Simulation summary

We ran r2SCAN+rVV10 on an unsupported (001) thin film of I41/amd anatase TiO2 with a thickness of 6 metal-atom layers (2×2 in-plane cell, uptake of 1 H2O per face per 57 Å²) (remark: not checked against measurements) and found that its mean cation Bader charge in cation layer 1 (counted from the surface, mean of both faces) is 2.29 e, its mean cation Bader charge in cation layer 2 (counted from the surface, mean of both faces) is 2.36 e and its mean cation Bader charge in cation layer 3 (counted from the surface, mean of both faces) is 2.36 e. We ran r2SCAN+rVV10 on an unsupported 5-cation-layer HfO2 (101) slab cleaved from the tetragonal P42/nmc phase (indexed in a 3.6 × 3.6 × 5.2 Å basis, double-sided H2O adsorption, 2 per side per 45 Å² cell) (remark: not checked against measurements; it may have no barrier to the lower form; only metastable) and found that its mean cation Bader charge in cation layer 1 (counted from the surface, mean of both faces) is 2.66 e, its mean cation Bader charge in cation layer 2 (counted from the surface, mean of both faces) is 2.67 e and its mean cation Bader charge in cation layer 3 (counted from the surface, mean of both faces) is 2.67 e. When a free-standing (10-10) film of 6 cation layers cut from wurtzite (P63mc) ZnO (2×1 cell, with 2 × (O replaced by 2 F) on each face per 34 Å² cell) is calculated with r2SCAN+rVV10 (remark: not checked against measurements), the mean cation Bader charge in cation layer 1 (counted from the surface, mean of both faces) is 1.36 e, the mean cation Bader charge in cation layer 2 (counted from the surface, mean of both faces) is 1.28 e and the mean cation Bader charge in cation layer 3 (counted from the surface, mean of both faces) is 1.27 e. When a free-standing (011) film of 8 cation layers cut from polar orthorhombic (Pca21) ZrO2 (polar axis c, bare, faces named by its polarization as cut) is calculated with r2SCAN+rVV10 (remark: not checked against measurements; the film left that phase as it relaxed, and what it became depends on the search), the mean cation Bader charge in cation layer 1 (counted from the polarization's positive face) is 2.62 e, the mean cation Bader charge in cation layer 2 (counted from the polarization's positive face) is 2.64 e, the mean cation Bader charge in cation layer 3 (counted from the polarization's positive face) is 2.66 e, the mean cation Bader charge in cation layer 4 (counted from the polarization's positive face) is 2.67 e, the mean cation Bader charge in cation layer 5 (counted from the polarization's positive face) is 2.67 e and the mean cation Bader charge in cation layer 6 (counted from the polarization's positive face) is 2.66 e. We ran r2SCAN+rVV10 on a free-standing (201) slab of antipolar orthorhombic (Pbca) Hf0.5Zr0.5O2 with 3 cation layers (hkl relative to a 10.0 Å × 5.2 Å × 5.1 Å cell, alternating Hf and Zr cation planes, unpassivated) (remark: not checked against measurements; the film left that phase as it relaxed, and what it became depends on the search) and found that its mean cation Bader charge in cation layer 1 (counted from the face with the higher vacuum level) is 2.59 e, its mean cation Bader charge in cation layer 2 (counted from the face with the higher vacuum level) is 2.64 e and its mean cation Bader charge in cation layer 3 (counted from the face with the higher vacuum level) is 2.59 e. When a free-standing fluorite (Fm-3m) CeO2(100) slab with 6 cation layers (H2O adsorbed on both faces, 1 per 29 Å² on each) is calculated with r2SCAN+rVV10 (remark: not checked against measurements), the mean cation Bader charge in cation layer 1 (counted from the surface, mean of both faces) is 2.37 e, the mean cation Bader charge in cation layer 2 (counted from the surface, mean of both faces) is 2.38 e and the mean cation Bader charge in cation layer 3 (counted from the surface, mean of both faces) is 2.38 e. When a free-standing (11-20)-cut membrane of corundum-structured Ga2O3 (R-3c) comprising 6 cationic layers (indexed in a 5.0 × 5.0 × 13.4 Å basis, double-sided H2O adsorption, 2 per side per 39 Å² cell) is calculated with r2SCAN+rVV10 (remark: not checked against measurements), the mean cation Bader charge in cation layer 1 (counted from the surface, mean of both faces) is 1.96 e, the mean cation Bader charge in cation layer 2 (counted from the surface, mean of both faces) is 1.97 e and the mean cation Bader charge in cation layer 3 (counted from the surface, mean of both faces) is 1.98 e. When a free-standing (100) film of 8 cation layers cut from rock salt (Fm-3m) MgO (2×2 cell, with 1 H2O taken up on each face per 35 Å² cell) is calculated with r2SCAN+rVV10 (remark: not checked against measurements), the mean cation Bader charge in cation layer 1 (counted from the surface, mean of both faces) is 1.68 e, the mean cation Bader charge in cation layer 2 (counted from the surface, mean of both faces) is 1.67 e, the mean cation Bader charge in cation layer 3 (counted from the surface, mean of both faces) is 1.67 e and the mean cation Bader charge in cation layer 4 (counted from the surface, mean of both faces) is 1.67 e.